[BEEF-vdW] trigonal CsKAsH in P3m1, at the lattice parameters of CsKPH: wavenumber of the lowest-lying optical phonon at the Brillouin zone centre (negative if imaginary) = 52.63 1/cm
[PBEsol] Ga7P3As3Sb in R3m: wavenumber of the lowest-lying optical phonon at the Brillouin zone centre (negative if imaginary) = 33.23 1/cm
[MACE-MPA-0+D3(BJ) (machine-learned potential)] monoclinic ScAs3Se4Te2 in Cm: wavenumber of the lowest-lying optical phonon at the Brillouin zone centre (negative if imaginary) = 49.78 1/cm
[PBEsol] rhombohedral Ir4As4TeSe3 in R3: wavenumber of the lowest-lying optical phonon at the Brillouin zone centre (negative if imaginary) = 109.6 1/cm
[BEEF-vdW] LaNi2P2 in I4/mmm: wavenumber of the lowest-lying optical phonon at the Brillouin zone centre (negative if imaginary) = 96.79 1/cm
[r2SCAN] orthorhombic Ti-Hf-Nb-In compound Ti6HfNb2In3 in Cmmm, -1.2% (001) biaxial strain: wavenumber of the lowest-lying optical phonon at the Brillouin zone centre (negative if imaginary) = 38.71 1/cm
[MACE-MPA-0 (machine-learned potential)] monoclinic LuH2O2Cl in P21/m: wavenumber of the lowest-lying optical phonon at the Brillouin zone centre (negative if imaginary) = 89.07 1/cm
[r2SCAN] monoclinic rhodium copper telluride RhCuTe4 in P2/m: wavenumber of the lowest-lying optical phonon at the Brillouin zone centre (negative if imaginary) = 59.90 1/cm
[PBEsol] rhombohedral magnesium scandium oxide MgSc2O in R3m: wavenumber of the lowest-lying optical phonon at the Brillouin zone centre (negative if imaginary) = 112.2 1/cm, phonon-limited in-plane resistivity ρab at 300 K = 31.12 uOhm cm, phonon-limited resistivity along the c axis at 300 K = 80.36 uOhm cm, λep = 0.391, electronic mean free path at T = 300 K = 4.322 nm
[r2SCAN] rhombohedral scandium indium sulfide Sc2In2S in R-3m, -1.5% axial strain in the [11-20] direction: wavenumber of the lowest-lying optical phonon at the Brillouin zone centre (negative if imaginary) = 51.09 1/cm
[r2SCAN] rhombohedral Nb-Mo compound NbMo6 in R-3m: wavenumber of the lowest-lying optical phonon at the Brillouin zone centre (negative if imaginary) = 179.8 1/cm
[r2SCAN] MgCdSSe in P3m1, +2% biaxial strain in the (0001) plane: wavenumber of the lowest-lying optical phonon at the Brillouin zone centre (negative if imaginary) = 29.08 1/cm, mean electronic dielectric constant ε∞ = 4.836, directionally averaged long-wavelength refractive index = 2.199